Computed values

Within rev-vdW-DF2, Al(CH3CH(CH2)CH3)F2/Ni2Al3(10-11) (Al-terminated) (remark: this method missed its lab check on binding energies) is found to have a harmonic free energy of adsorption at 10 Pa (200 °C) of -1.03 eV, a harmonic free energy of adsorption at 10 Pa (300 °C) of -0.75 eV and a harmonic free energy of adsorption at 10 Pa (400 °C) of -0.47 eV.
Within RPBE//rev-vdW-DF2, Al(C2H5)2(C5H7O2) on the Al-terminated NiAl(100) surface (acac: acetylacetonate) (remark: the same calculation in rev-vdW-DF2 missed its lab check on binding energies) is found to have a harmonic free energy of adsorption at 10 Pa (200 °C) of 0.46 eV, a harmonic free energy of adsorption at 10 Pa (300 °C) of 0.80 eV and a harmonic free energy of adsorption at 10 Pa (400 °C) of 1.13 eV.
Al(iPr-amd)(CH3)2 adsorbed on Al/Cu-terminated η2-CuAl(001) (axes b < c < a) (iPr-amd: N,N'-diisopropylacetamidinate) was studied in r2SCAN+rVV10//rev-vdW-DF2 (remark: the same calculation in rev-vdW-DF2 missed its lab check on binding energies), where its harmonic free energy of adsorption at 10 Pa (200 °C) equals 0.44 eV, its harmonic free energy of adsorption at 10 Pa (300 °C) equals 0.81 eV and its harmonic free energy of adsorption at 10 Pa (400 °C) equals 1.17 eV.
Al(CH3)3* on Rh(100) was studied in RPBE//rev-vdW-DF2 (remark: the same calculation in rev-vdW-DF2 missed its lab check on binding energies), where its harmonic free energy of adsorption at 10 Pa (200 °C) equals 0.71 eV, its harmonic free energy of adsorption at 10 Pa (300 °C) equals 1.01 eV and its harmonic free energy of adsorption at 10 Pa (400 °C) equals 1.31 eV.
Within optB88-vdW//rev-vdW-DF2, CH3C(CH2)CH3 adsorbate on Al/Cu-terminated θ-phase CuAl2(101) (remark: the same calculation in rev-vdW-DF2 missed its lab check on binding energies) is found to have a harmonic free energy of adsorption at 10 Pa (200 °C) of 0.63 eV, a harmonic free energy of adsorption at 10 Pa (300 °C) of 0.85 eV and a harmonic free energy of adsorption at 10 Pa (400 °C) of 1.08 eV.
Within r2SCAN+rVV10//rev-vdW-DF2, Al(C2H5)2Cp adsorbed on Al-terminated D023-ZrAl3(110) (remark: the same calculation in rev-vdW-DF2 missed its lab check on binding energies; some starts fell apart, so it may be short-lived) is found to have a harmonic free energy of adsorption at 10 Pa (200 °C) of -0.08 eV, a harmonic free energy of adsorption at 10 Pa (300 °C) of 0.22 eV and a harmonic free energy of adsorption at 10 Pa (400 °C) of 0.52 eV.
BH2OC(CF3)(CHC(CF3)(O))* on Ir(111) was studied in optB88-vdW//rev-vdW-DF2 (remark: the same calculation in rev-vdW-DF2 missed its lab check on binding energies; a bond is so stretched that an adsorbate may be little more than its pieces; a lower, chelated state may have been missed; some starts fell apart, so it may be short-lived), where its harmonic free energy of adsorption at 10 Pa (200 °C) equals -0.77 eV, its harmonic free energy of adsorption at 10 Pa (300 °C) equals -0.46 eV and its harmonic free energy of adsorption at 10 Pa (400 °C) equals -0.15 eV.